First-principles data

Task: estimate the r²SCAN+U result for Li4Fe7O12 (space group C2/m).
Answer: magnetic moment 0.0 μB per atom

Q: What does optB86b-vdW give for GeIn2Se4 (space group C2/m, #12)?
A: The magnetic moment is 0.0 μB per atom.

Task: estimate the r2SCAN meta-GGA result for GaGdNi2 (space group Pnma, #62) (remark: the magnetic order is undecided).
Answer: magnetic moment 1.8 μB per atom

Q: What does r2SCAN meta-GGA give for BaFPZn (space group P4/nmm, #129)?
A: The magnetic moment is 0.0 μB per atom.

Q: What does r2SCAN meta-GGA give for NaMn2O4 (space group Pnma)?
A: The magnetic moment is 0.0 μB per atom.

Q: What does r2SCAN meta-GGA give for InNi2Ti (space group Fm-3m, #225)?
A: The magnetic moment is 0.0 μB per atom.

Task: estimate the r2SCAN meta-GGA result for Hf3NiP2 (space group Pnma).
Answer: magnetic moment 0.0 μB per atom

Q: What does r2SCAN meta-GGA give for AcNb4O6 (space group P4/mmm, #123)?
A: The magnetic moment is 0.0 μB per atom.

Q: What does r2SCAN meta-GGA give for stishovite (O2Si)?
A: The magnetic moment is 0.0 μB per atom.

Task: estimate the r2SCAN meta-GGA result for LiC5H3O4N2·H2O (space group P1, #1).
Answer: magnetic moment 0.0 μB per atom

Task: estimate the r2SCAN meta-GGA result for Hf3RuRh4 (space group Pbam).
Answer: magnetic moment 0.0 μB per atom

Task: estimate the r²SCAN+U result for Mn2Sn3O8 (space group C2/m).
Answer: magnetic moment 0.0 μB per atom

Q: What does r2SCAN meta-GGA give for IrGe2 (space group Fm-3m)?
A: The magnetic moment is 0.0 μB per atom.

Task: estimate the HSE06 hybrid DFT result for GdNaO6Ti2 (space group Pmn2_1, #31) (remark: the magnetic order is undecided).
Answer: magnetic moment 0.7 μB per atom

Task: estimate the r2SCAN meta-GGA result for ordered In0.75Al0.25N (space group I-42m, #121).
Answer: magnetic moment 0.0 μB per atom

Q: What does r2SCAN meta-GGA give for Ga3OTi5 (space group P6_3/mcm, #193) (remark: the magnetic order is undecided)?
A: The magnetic moment is 0.0 μB per atom.